Ca-Ga-Al compound Ca2GaAl2 (space group C2/m), zinc on the gallium site (Zn_Ga), 1 out of 6
functional: PBEsol
density of states within about 0.4 eV of the Fermi level: 0.500 states/eV per atom

Mn-Au-Ga compound MnAu2Ga (space group Fm-3m), germanium on the gallium site (Ge_Ga), 1 out of 8
functional: BEEF-vdW
substitution energy: 0.50 eV

Ni7Si3 (space group C2/m), (100) surface, 6.0 Å film
functional: r2SCAN
surface energy: 2.12 J/m²

InGa4AsSb4 (space group R3m)
functional: BEEF-vdW
remark: doubtful: it includes the strain energy of another functional's geometry
formation energy: -0.14 eV per atom

KInS (potassium indium sulfide) (space group Cmcm), arsenic on the sulfur site (As_S), 1 out of 12
functional: TM
remark: doubtful: it includes the strain energy of another functional's geometry
substitution energy: 2.07 eV

HgPF6Br (space group P1), nanosheet, thickness 1 layer
functional: HSE06+D3
mean electron effective mass: 0.47 electron masses

Ca-Cu-Ga-Al compound Ca2CuGa3Al4 (space group P-4m2)
functional: LDA
density of states within about 0.4 eV of the Fermi level: 0.279 states/eV per atom

SnAc2At2, germanium on the tin site (Ge_Sn) in a sheet, 1 out of 7
functional: PBEsol
electron affinity: 4.07 eV

V-Cr-Ga compound V6CrGa (space group Pm-3)
functional: TM
density of states within about 0.4 eV of the Fermi level: 1.080 states/eV per atom

Sc8As3Te4S (space group R-3m), neutral As vacancy, 32-atom cell, from the pure elements
functional: PBEsol
formation energy: 3.85 eV

Rb2LiCoCl6 (rubidium lithium cobalt chloride) (space group P-3m1), (11-20) surface, slab thickness = 10.3 Å
functional: HSE06
calculated band gap: 3.07 eV

Ni2B (nickel boride) (space group Pnma), (0 0 1) surface, slab thickness = 12.5 Å
functional: r2SCAN
surface energy: 2.33 J/m²

AgInS2 (silver indium sulfide) (space group Pmn21), tellurium on the sulfur site (Te_S) (next to 1 Ag and 3 In), 1 out of 16
functional: r2SCAN
substitution energy: 0.51 eV

HfFeB4 (space group Cmmm), (110) surface, 11.1 Å film
functional: GAM
surface energy: 3.57 J/m²

Sc5S2 (scandium sulfide) (space group C2/c), (0 0 1) surface, slab thickness = 12.4 Å
functional: HSE12s
remark: doubtful: it includes the strain energy of another functional's geometry
surface energy: 1.30 J/m²

V5Ga2Si (vanadium gallium silicide) (space group Fmmm), neutral missing gallium atom (Va_Ga), 32-atom simulation cell
functional: HSE06
density of states within about 0.4 eV of the Fermi level: 0.417 states/eV per atom